Q: What does DFT (LDA) give for the (10-11) facet of U2PN2 (P-3m1) (11.6 Å slab)?
A: The degree of spin polarisation around E_F is 41.93 % and the maximum site-projected spin moment is 1.029 Bohr magnetons.

Task: estimate the vdW-DF-C09 result for MgPd5Ag4 (P4/mmm) (remark: doubtful: it includes the strain energy of another functional's geometry).
Answer: formation enthalpy -0.17 eV atom⁻¹

Task: estimate the DFT-PBEsol result for a neutral H-site vacancy (VH) in RuMg2H6 (Fm-3m) (supercell of 72 atoms).
Answer: average outward displacement of the defect's nearest neighbors -0.012 Å and largest displacement magnitude among host-lattice atoms 0.069 Å

Q: What does DFT (r2SCAN) give for Li substituting for Cd (LiCd) in Hg2CdSTe2 (Cm) (1/6 substitution)?
A: The calculated maximum bandgap in the neighbourhood of the Fermi energy is 0.358 eV and the calculated ε(lowest unoccupied) − ε(highest occupied) is 0.000 eV.

Task: estimate the r2SCAN+D3(BJ)-ATM result for the (001) facet of Ir2V (I41/amd) (17.3 Å slab).
Answer: net magnetic moment μ 0.17 μ_B/atom

Q: What does hybrid DFT (HSE06) give for the (10-10) facet of Al3Pd2Sc3Si (P-62m) (6.1 Å slab)?
A: The calculated band gap is 0.00 eV.

Q: What does vdW-DF2 give for the (010) facet of AlBa2 (C2/m) (6.8 Å slab)?
A: The density of states N(E) averaged over approximately E_F ± 0.2 eV is 1.407 states/eV per atom.

Q: What does vdW-DF2 give for Ta substituting for vanadium (Ta_V) (site 2 of 3) in V5S8 (C2/m) (1/10 substitution) (remark: doubtful: it includes the strain energy of another functional's geometry)?
A: The energy of substitution is -0.70 eV.

Q: What does DFT (r2SCAN) give for Cu substituting for Li in Li3SrTa4O12 (Im-3) (1 in 6)?
A: The a-axis length is 7.656 Å, the average distance from the dopant site to its 4 nearest neighbors is 2.135 Å and the ΔV_atom/V_atom is 0.271 %.

Task: estimate the DFT (r2SCAN) result for In substituting for Ga (InGa) in GaCoY (P31m) (1/9 substitution).
Answer: ΔV_atom/V_atom 1.539 %

Q: What does DFT-PBEsol give for Sb substituting for Ge (SbGe) in GaCa2GeAs (P21/m) (1/6 substitution) (remark: doubtful: it relaxed to a cell whose proportions differ from the given one's by over 8%)?
A: The density of states N(E) averaged over approximately E_F ± 0.4 eV is 0.213 states/eV per atom.

Task: estimate the DFT (r2SCAN) result for the (110) facet of AlZr3N (Cmcm) (6.4 Å slab).
Answer: work function 3.39 eV

Task: estimate the HSEsol result for AgRbO2 (Pmmm).
Answer: calculated maximum bandgap in the neighbourhood of the Fermi energy 2.318 eV and calculated ε(lowest unoccupied) − ε(highest occupied) 2.318 eV

Q: What does DFT (r2SCAN) give for a neutral Y-on-Cu antisite (YCu) in CuNiY (Pmma) (supercell size: 24 atoms, reference: pure elements)?
A: The energy of formation is 1.45 eV.

Task: estimate the r2SCAN+D3(BJ) result for Ga6Te3SeS2 (Cm).
Answer: mean interlayer distance 7.477 Å

Q: What does MACE-MPA-0 (machine-learned potential) give for the (110) surface of TiMoN (I41md) (7.4 Å film)?
A: The surface energy γ is 2.41 J/m2.

Q: What does hybrid DFT (HSE06) give for K5HBr4 (I4/mmm)?
A: The calculated maximum bandgap in the neighbourhood of the Fermi energy is 4.176 eV and the calculated ε(lowest unoccupied) − ε(highest occupied) is 4.176 eV.

Q: What does PET-OMat-S (machine-learned potential) give for CdSn2TeS2 (Cmcm)?
A: The ω_max(Γ) of the simulation cell is 246.7 cm^-1.

Q: What does AM05 give for the (010) facet of Ni3Si4 (C2/m) (9.0 Å slab)?
A: The work function is 4.74 eV.

Q: What does vdW-DF-C09 give for the (100) facet of ZnGeO3 (Pnma) (5.1 Å slab)?
A: The ionization energy is 6.19 eV.

Task: estimate the DD-PBE0 result for a neutral Sn-on-Al antisite (SnAl) in Al2SnO4 (Ama2) (supercell of 42 atoms).
Answer: calculated maximum bandgap in the neighbourhood of the Fermi energy 2.662 eV, calculated ε(lowest unoccupied) − ε(highest occupied) 2.662 eV, net μ_spin per cell 1 Bohr magnetons and maximum site-projected spin moment 0.174 Bohr magnetons

Task: estimate the DFT (r2SCAN) result for the (110) surface of Ti8Ir2Ga (C2/m) (12.3 Å film).
Answer: density of states N(E) averaged over approximately E_F ± 0.2 eV 1.052 states/eV per atom

Q: What does r2SCAN+SOC give for the (110) surface of InGaAs2 (I-42d) (6.2 Å film) (remark: doubtful: it includes the strain energy of another functional's geometry)?
A: The surface energy γ is 0.67 J/m2.

Task: estimate the DFT (r2SCAN) result for Sn substituting for Co (SnCo) in CoTa2 (I4/mcm) (1/8 substitution).
Answer: a-axis length 6.182 Å, length of lattice vector c 4.985 Å, average distance from the dopant site to its 10 nearest neighbors 2.733 Å and ΔV_atom/V_atom 3.806 %

Q: What does BEEF-vdW give for Ta substituting for Po (TaPo) in Cs2PoI6 (Fm-3m) (1/4 substitution)?
A: The energy of substitution is -0.39 eV.

Q: What does DFT-PBEsol give for Ca2RuGa3 (P63/mmc)?
A: The C33 is 177.7 GPa, the C44 is 56.20 GPa, the Voigt-Reuss-Hill Poisson ratio ν_VRH is 0.239, the longitudinal acoustic velocity (polycrystalline average) is 4.934 km s⁻¹, the transverse acoustic velocity v_T in polycrystalline form is 2.889 km s⁻¹ and the elastic Debye temperature θ_D is 359.4 K.

Q: What does optPBE-vdW give for 2H-TaS2?
A: The density of states N(E) averaged over approximately E_F ± 0.4 eV is 0.640 states/eV per atom.

Q: What does DFT (r2SCAN) give for the (11-20) facet of SnPb4S2Se3 (R-3m) (4.2 Å slab)?
A: The ionization energy is 4.74 eV.

Task: estimate the DFT-PBEsol result for Ga2CoRu (Fm-3m).
Answer: volume per atom 12.6 Å3/atom

Q: What does DFT (LDA) give for a film with its surfaces parallel to the (0001) planes of MnCr2 (roughly 12 Å in thickness, corresponding to a {111} face of the cubic parent)?
A: The work function is 4.29 eV.

Task: estimate the DFT (r2SCAN) result for BaCaCdAsBi (Cmc21).
Answer: formation enthalpy -1.05 eV atom⁻¹

Task: estimate the MGGAC result for InCuS2 (R3m).
Answer: calculated ε(lowest unoccupied) − ε(highest occupied) 0.000 eV